compound & symmetry & case & theory & remark & elastic Debye temperature [K] & lab value \\
\hline
Sn3Ge4Si3 & Cm & - & PET-MAD-S 1.6 (machine-learned potential) & - & 303.1 & - \\
In2AlSbAs2 & Imm2 & - & PET-OMat-S (machine-learned potential) & - & 246.9 & - \\
InGa3AlSbAs4 & Cm & - & MACE-MPA-0 (machine-learned potential) & - & 261.5 & - \\
SrPbCl4 & R-3m & - & LDA & - & 200.4 & - \\
wurtzite boron phosphide & - & - & r²SCAN & - & 1100 & BP (F-43m): Debye temperature 985 K \\
beta-cobalt & - & - & GGA-PBE & - & 496.7 & Debye temperature 410 K (cubic) \\
GaBAs2 & P-4m2 & - & GGA-PBE & - & 438.4 & - \\
lead(II) sulfide & P63/mmc & starting model isostructural with NiAs & LDA & - & 211.2 & PbS (Fm-3m): Debye temperature 227 K (200 K, calorimetric) \\
MnTe & P63/mmc & - & GGA-PBEsol & - & 234.7 & MnTe (hexagonal, P63/mmc): Debye temperature 160 K \\
ThZr2O6 & P-31m & - & SevenNet-0 (machine-learned potential) & - & 409.3 & - \\
BaSrHf2O6 (barium strontium hafnium oxide) & Cmmm & - & GGA-PBE & - & 473.2 & - \\
HgBi2 intermetallic & P6/mmm & - & LDA & - & 119.1 & - \\
Cu2ScGaO4 & P-3m1 & - & AM05+U & - & 438.0 & - \\
Mn2FeSb (manganese iron antimonide) & F-43m & - & GGA-PBEsol & doubtful & 438.9 & - \\
CsAu3S2 (cesium gold sulfide) & P-3m1 & - & GGA-PBEsol & - & 92.81 & - \\
B7N2P3As2 & Imm2 & - & GGA-PBEsol & - & 935.9 & - \\
SiSn & Imm2 & - & GGA-PBEsol & - & 305.6 & - \\
ZrGeO4 & Cmmm & - & GGA-PBEsol & - & 646.6 & - \\
HgZnS2 (mercury zinc sulfide) & P3m1 & - & GGA-PBEsol & - & 226.5 & - \\
NaCl-type neodymium monoselenide & - & - & r²SCAN & - & 233.5 & - \\
Si3Ge8C & Pm & - & PET-OMat-S (machine-learned potential) & - & 391.8 & - \\
K5Cl4I & R-3m & - & vdW-DF-cx & - & 203.3 & - \\
InGa2B2As5 & I-4m2 & - & GGA-PBEsol & - & 372.2 & - \\
InB2Sb2As & Imm2 & - & GGA-PBEsol & - & 360.6 & - \\